DFT results

[HSE06] Cu2InIrO6 (space group C2/c, no. 15): computed minimum vertical gap between the valence and conduction bands = 1.25 eV
[r2SCAN] ThTl3 (space group Pm-3m, no. 221): plasma frequency ωp = 6.55 eV, √⟨v_F²⟩ = 8.84 ×10⁵ m/s, λ × ρ0 = 11.0 ×10⁻¹⁶ Ω m²
[r2SCAN+rVV10] Rb2GeBr2F4 (space group I4/mmm): me* in the ab plane = 0.97 mₑ, me*[001] = 0.36 mₑ
[r2SCAN+U] CaTi4O8 (space group C2/m, no. 12): paramagnetic Curie temperature θp = 78 K
[r2SCAN+U] Cu3Ni4NbO12 (space group Cm): net magnetic moment μ = 0.30 μ_B/atom
[r2SCAN] La8Co3Ir (space group Cm, no. 8): average QTAIM atomic volume of La = 36.0 Å³, average QTAIM atomic volume of Co = 26.7 Å³, average QTAIM atomic volume of Ir = 35.5 Å³
[r2SCAN+U] NaInNpBr6 (space group P-31c, no. 163): number of 4p electrons per bromine atom in filled states = 5.3, normalized first moment of the occupied Br 4p projected density of states about the VBM = -2.26 eV
[r2SCAN] Ca3Ag2Ge (space group P-3m1, no. 164): interband ε2 at 0.5 eV = 49, interband ε2 at 0.75 eV = 43, interband ε2 at 1 eV = 50, interband ε2 at 1.25 eV = 29, interband ε2 at 1.5 eV = 19, interband ε2 at 2 eV = 11
[r2SCAN+rVV10] ScMgBi2 (space group R3m, no. 160): unscreened free-carrier plasma energy ħω_p = 4.38 eV, lowest principal unscreened plasma frequency = 3.44 eV, lowest plasmon frequency = 14.61 eV, solar absorptance αs (opaque) = 52 %, visible light transmittance of a 10 nm film = 28 %, hyperbolic window width = 0.00 eV
[r2SCAN] Na3OsO4(OH)2 (space group P2_1/m, no. 11): net magnetic moment μ = 0.00 μ_B/atom
[r2SCAN] Ti2MnPd9 (space group P4/mmm): Ti 3d partial density of states at the Fermi level per eV per Ti atom = 0.41, Mn 3d partial density of states at the Fermi level per eV per Mn atom = 0.16, Pd 4d partial density of states at the Fermi level per eV per Pd atom = 0.34
[r2SCAN] ordered Ba0.5Ca0.5Pd2 (space group F-43m, no. 216): ε1 at 633 nm = 3.7, imaginary part of the relative permittivity at 633 nm = 27